First-principles data

Compound	System	Functional	Remark	Nuclear quadrupole coupling constant C_Q of ⁷¹Ga [MHz]
InGaZnO4 with an amorphous structure	Ga atom (bonded to 4 O; 3.02 Å from the defect) at interstitial H (charge -1; as a hydroxyl; nearest metals Zn at 2.4 Å, Zn at 2.6 Å, In at 2.8 Å, In at 2.8 Å and In at 2.9 Å)	LAK on r2SCAN geometries	such values missed their lab check; a learned potential made the glass; it may ionize in a larger cell; metals trap two of the electrons, and in HSE06 such forms are almost never as stable as charge +1	18.1